First-principles data

Compound; Space group; System; Functional; Remark; Result
BaS (barium sulfide); -; (110) surface slab, ~11 Å thick, outermost Ba replaced by Pb; GGA-PBEsol; -; "mean nearest-neighbour (NN) spacing 2.970 Å; geometric thickness (center to center of the outermost atoms) 8.541 Å; first-neighbor distance from a substitutional site to the film's host atoms 2.865 Å"
Nb2WMo; Cmm2; (010) surface, 9.2 Å film; GGA-PBEsol; -; electron work function 4.2 eV
trigonal ordered CuS0.5Se0.5; No. 156; -; r²SCAN; -; calculated energy gap 0.0 eV
face-centered cubic iridium; -; Ir_i^{0} defect, supercell size: 27 atoms, reference: pure elements; r²SCAN; doubtful; energy of formation 11.3 eV